First-principles data

r2SCAN gives the (011) surface of TiW (Pmmn) (ending in half a plane of Ti over TiW) an outward shift δz of outer Ti atoms with respect to mid-slab of -0.20 Å. r2SCAN gives a pair made of C replacing N and Si on the N site (C_N–Si_N) in β-Si3N4 (#176) (remark: the host may rearrange around C_N–Si_N(+2)) a complex binding energy (C_N• + Si_N• ⇌ (C_N-Si_N)••, positive means attraction) of 1.08 eV.